transition-state theory on optB88-vdW//r2SCAN+rVV10 predicts that the reaction MoO2(acac)2 → MoO(acac)2* + O* (MoO2(acac)2 = bis(acetylacetonato)dioxomolybdenum) at a full inhibitor layer of acetic acid (bound by AcOH → C2H3O2* + ½ H2; 7.4 per nm²), less one molecule per cell, on bare (110) face of tungsten (supercell area 1.48 nm², p_gas = 10 Pa) (remark: not checked against measurements; from a constrained structure, not a true saddle; its electronic state is in doubt; the inhibitors move aside, over an unknown barrier; with estimated vibrations) has an Arrhenius activation energy of the reaction from the adsorbed state at 250 °C of 1.52 eV, a base-10 logarithm of the unimolecular rate constant from the adsorbed state in s⁻¹ at 250 °C of -5.5, a log10(k_rev/s⁻¹) at 250 °C of -4.4 and a log10 of the forward turnover frequency in s⁻¹ at 250 °C, neglecting the reverse reaction of -12.0.
transition-state theory on HSE06-D3(BJ)//r2SCAN+rVV10 predicts that the reaction MoOCl3* + H2 → MoHOCl2* + HCl on amorphous MoO3 with 4.1 OH per nm² (a model of molybdenum's native oxide), carrying the product of MoOCl4 → MoOCl3* + Cl* (supercell area 1.46 nm², p_gas = 10 Pa) (remark: not checked against measurements; a higher saddle may lie on the way; a lower path may exist; one patch of a glass that a learned potential made; the precursor's own reaction is doubtful) has an Arrhenius activation energy of the reaction from the adsorbed state at 250 °C of 1.31 eV, a base-10 logarithm of the unimolecular rate constant from the adsorbed state in s⁻¹ at 250 °C of -3.9, a log10(k_rev/s⁻¹) at 250 °C of 7.8 and a log10 of the reaction probability per surface collision at 250 °C of -15.7.
transition-state theory on r2SCAN+rVV10 predicts that the reaction Ru(EtCp)2 → C14H17Ru* + H* (by C-H scission; Ru(EtCp)2 = bis(ethylcyclopentadienyl)ruthenium) at a full inhibitor layer of 1,2,4-triazole (bound by triazole → C2H2N3* + ½ H2; 5.4 per nm²), less one molecule per cell, on bare Cu(111) (1.48 nm² cell, gas at 10 Pa) (remark: not checked against measurements; an unconfirmed saddle; the inhibitors move aside, over an unknown barrier; with estimated vibrations) has an Arrhenius activation energy of the reaction from the adsorbed state at 250 °C of 1.86 eV, a log10 of the prefactor of the reaction from the adsorbed state in s⁻¹ at 250 °C of 13.9, a base-10 logarithm of the unimolecular rate constant from the adsorbed state in s⁻¹ at 250 °C of -4.1, a log10(k_rev/s⁻¹) at 250 °C of 9.0 and a log10 of the reaction probability per surface collision at 250 °C of -16.1.
transition-state theory on rev-vdW-DF2//r2SCAN+rVV10 predicts that the reaction Ru(cymene)(chd) → C16H21Ru* + H* (by C-H scission; Ru(cymene)(chd) = (1,3-cyclohexadiene)(p-cymene)ruthenium) at a full inhibitor layer of bis(dimethylamino)dimethylsilane (bound by SiMe2(NMe2)2 → SiC6H17N2* + ½ H2; 1.9 per nm²), less one molecule per cell, on bare (0001) face of ruthenium (supercell area 1.57 nm², p_gas = 10 Pa) (remark: not checked against measurements; from a constrained structure, not a true saddle; the top may be a constrained point on the way into the layer; with estimated vibrations) has an Arrhenius activation energy of the reaction from the adsorbed state at 250 °C of 0.86 eV, a base-10 logarithm of the unimolecular rate constant from the adsorbed state in s⁻¹ at 250 °C of 4.0 and a log10 of the reaction probability per surface collision at 250 °C of -4.4.
transition-state theory on r2SCAN+rVV10 gives the reaction C4H11O3Si* + H2 → Si(nBu)(OH)3 + H* at a full inhibitor layer of butyltrihydroxysilane (bound by Si(nBu)(OH)3 → SiC4H11O3* + ½ H2; 5.6 per nm²) on TiN (100), bare (supercell area 1.78 nm², p_gas = 10 Pa) (remark: this method missed its lab check on layers' densities and losses; a higher saddle may lie on the way) an Arrhenius activation energy of the reaction from the adsorbed state at 250 °C of 2.90 eV, a log10 of the prefactor of the reaction from the adsorbed state in s⁻¹ at 250 °C of 9.8, a base-10 logarithm of the unimolecular rate constant from the adsorbed state in s⁻¹ at 250 °C of -18.1, a log10(k_rev/s⁻¹) at 250 °C of 10.3 and a log10 of the reaction probability per surface collision at 250 °C of -30.2.
transition-state theory on ωB97M-V//r2SCAN+rVV10 gives the reaction O-[C3H9Si]* + MoO2Cl2 → O-MoOCl2(O[C3H9Si])* at a full inhibitor layer of (dimethylamino)trimethylsilane (bound by SiMe3(NMe2) + H* → SiC3H9* + C2H7N; 3.1 per nm²), less one molecule per cell, on hydroxyl-covered (-111) face of monoclinic-phase HfO2 with 2.3 singly coordinated and 2.3 bridging OH species per nm² (supercell area 1.31 nm², p_gas = 10 Pa) (remark: not checked against measurements; a higher saddle may lie on the way; the reference layer relaxed to a lower form; with estimated vibrations) an Arrhenius activation energy of the reaction from the adsorbed state at 400 °C of 1.07 eV, a base-10 logarithm of the unimolecular rate constant from the adsorbed state in s⁻¹ at 400 °C of 5.2, a log10(k_rev/s⁻¹) at 400 °C of 6.6 and a log10 of the forward turnover frequency in s⁻¹ at 400 °C, neglecting the reverse reaction of 4.1.
transition-state theory on ωB97M-V//r2SCAN+rVV10 gives the reaction O-H* + Ta(NtBu)(NMe2)3 → O-Ta(NtBu)(NMe2)2* + HNMe2 (Ta(NtBu)(NMe2)3 = (tert-butylimido)tris(dimethylamido)tantalum) at a full inhibitor layer of (dimethylamino)trimethylsilane (bound by SiMe3(NMe2) + H* → SiC3H9* + C2H7N; 2.8 per nm²) on non-crystalline SiO2 with 4.1 surface OH groups per square nanometer (supercell area 1.45 nm², p_gas = 10 Pa) (remark: not checked against measurements; from a constrained structure, not a true saddle; one patch of a glass that a learned potential made; the slab has a lower form; with estimated vibrations) an Arrhenius activation energy of the reaction from the adsorbed state at 250 °C of 1.84 eV, a base-10 logarithm of the unimolecular rate constant from the adsorbed state in s⁻¹ at 250 °C of -6.0, a log10(k_rev/s⁻¹) at 250 °C of 4.4 and a log10 of the reaction probability per surface collision at 250 °C of -19.3.
transition-state theory on ωB97M-V//r2SCAN+rVV10 predicts that the reaction MoH2(C5H5)* + H2 → MoH3(C5H5)* + H* (with that H on an atom that held the fragment) on amorphous Si3N4 with 4.3 NH2 and 4.3 NH per nm², carrying the product of N-H* + MoCp2H2 → N-MoH2(C5H5)* + CpH (supercell area 1.16 nm², p_gas = 10 Pa) (remark: not checked against measurements; includes a rearrangement of the surface; its edge-sharing tetrahedra may be unusually reactive; one patch of a glass that a learned potential made; the slab has a lower form) has an Arrhenius activation energy of the reaction from the adsorbed state at 250 °C of 0.74 eV, a base-10 logarithm of the unimolecular rate constant from the adsorbed state in s⁻¹ at 250 °C of 6.0 and a log10 of the forward turnover frequency in s⁻¹ at 250 °C, neglecting the reverse reaction of -4.2.